{"formula": "ZrO glass (atomic ratio Zr:O = 33.3:66.7)", "case": "La on the Zr site (LaZr), mean of the individual site values", "xc": "HSE06 hybrid DFT", "remark": "this method missed its lab check; a learned potential made the glass; only 1 of 6 sites gave a value", "vertical trap level above the valence band edge for q = -1 → 0 [eV]": 0.05, "energy separation from the vertical -1 → 0 level up to the conduction band edge [eV]": 4.93}
{"formula": "SiO glass (atomic ratio Si:O = 33.3:66.7)", "case": "N on the O site (NO), mean of the individual site values", "xc": "HSE06 hybrid DFT", "remark": "this method missed its lab check; a learned potential made the glass; HSE06 spreads holes too much in silica", "vertical trap level above the valence band edge for q = +1 → 0 [eV]": 3.91, "energy separation from the vertical +1 → 0 level up to the conduction band edge [eV]": 3.58, "vertical trap level above the valence band edge for q = 0 → -1 [eV]": 5.24, "energy separation from the vertical 0 → -1 level up to the conduction band edge [eV]": 2.25, "vertical trap level above the valence band edge for q = -1 → 0 [eV]": 2.50, "energy separation from the vertical -1 → 0 level up to the conduction band edge [eV]": 4.99}